First-principles data

hybrid DFT (HSE06) gives oxygen-vacancy–sulfur complex near the interface of an amorphous SiO2 film on amorphous InGaZnO4 (0.3 Å into the amorphous SiO2 from interface 1) (remark: one site in one model; a nearby site is lower; a lower state of another sort isn't counted; not checked against measurements) a binding energy (positive if bound) relative to a free S atom (Fermi level at the CBM of amorphous InGaZnO4) of 4.01 eV.